DFT results

compound  space group  system  functional  remark  highest zone-center phonon frequency [cm-1]
tetragonal Ca-Mg-In compound CaMg6In2  P4/mmm, No. 123  -  r2SCAN  without LO-TO splitting  254
tetragonal Al-La-Pt compound AlLaPt  P4/nmm, No. 129  -  MACE-MPA-0 (machine-learned potential)  without LO-TO splitting  271
hexagonal niobium monoxide  P-6m2, No. 187  -  r2SCAN  without LO-TO splitting  386
tetragonal cadmium silicon phosphide  I-42d, No. 122  +1.5% [100] uniaxial strain  r2SCAN  without LO-TO splitting  477
Sr3Sc2O6  I4/mmm  -2.4% biaxial strain in the (001) plane  r2SCAN  without LO-TO splitting  665
AgHg2AlSe3S  Cm  -  PET-OMat-S+D3(BJ) (machine-learned potential)  without LO-TO splitting  408
hexagonal chromium cobalt germanide CrCoGe  P63/mmc, No. 194  -  HSE06  without LO-TO splitting  287
HfAu5  P-62m  -  HISS  without LO-TO splitting  139
monoclinic sodium thallium indium bromide Na2TlInBr4  P2/m, No. 10  -  N12  without LO-TO splitting  157
Zr2Co  I4/mcm  -  PBEsol  without LO-TO splitting  206
tetragonal Ga4NPAs2  P-42m, No. 111  -  PBEsol  without LO-TO splitting  446
CsAgTe  P-6m2  -  PBEsol  without LO-TO splitting  144